Computed values

Al(N(CH3)2) adsorbed on Al-terminated NiAl(100) / rev-vdW-DF2 / shortest Al(adsorbate)–Al(surface) bond length 2.62 angstrom / nearest surface Al distance from adsorbate N 2.03 angstrom / Al–N bond length in the adsorbate 1.99 angstrom / C–N bond length in the adsorbate 1.48 angstrom
AlH3(N(CH3)3) adsorbed on Al-terminated RuAl(100) precovered with 7.4 CO per nm², supercell area of 1.07 nm² / rev-vdW-DF2 / shortest Al(adsorbate)–Al(surface) bond length 2.63 angstrom / nearest surface Ru distance from adsorbate Al 2.79 angstrom / nearest surface Al distance from adsorbate H 1.74 angstrom / Al–N bond length in the adsorbate 2.09 angstrom / C–N bond length in the adsorbate 1.49 angstrom / d_max(Al-H) within the adsorbate 1.81 angstrom
AlH on Al-terminated D0₂₃-ZrAl₃(110) / rev-vdW-DF2 / shortest Al(adsorbate)–Al(surface) bond length 2.55 angstrom / Al–H bond length in the adsorbate 1.59 angstrom
Al(C₂H₅)/Ni₂Al₃(10-11) (Al-terminated) / rev-vdW-DF2 / shortest Al(adsorbate)–Al(surface) bond length 2.60 angstrom / Al–C bond length in the adsorbate 1.99 angstrom / C–H bond length in the adsorbate 1.10 angstrom / intramolecular C–C bond length of the adsorbed species 1.53 angstrom
Al(CH3CH(CH2)CH3)3 adsorbed on Al/Sc-terminated Al3Sc(111) precovered with 2.0 acac per nm², 2.03 nm² cell, acac: acetylacetonate / rev-vdW-DF2 / shortest Al(adsorbate)–Al(surface) bond length 2.94 angstrom / nearest surface Sc distance from adsorbate Al 3.35 angstrom / d_max(Al-C) within the adsorbate 2.05 angstrom / longest intra-adsorbate C-C bond length 1.56 angstrom